RbCuSe (space group P63/mmc) / DFT (PBEsol) / lowest optical phonon at the zone centre (negative if imaginary): 47.79 cm⁻¹
VAg3Cu2 (space group P4/mmm) / PET-MAD-S 1.6 (machine-learned potential) (remark: not the ground state) / lowest optical phonon at the zone centre (negative if imaginary): 69.03 cm⁻¹
Co7Al (space group Fm-3m) / PET-OMat-S (machine-learned potential) / lowest optical phonon at the zone centre (negative if imaginary): 92.61 cm⁻¹
Lu3AgO6 (space group P-1) / HSE06 hybrid DFT / lowest optical phonon at the zone centre (negative if imaginary): 94.20 cm⁻¹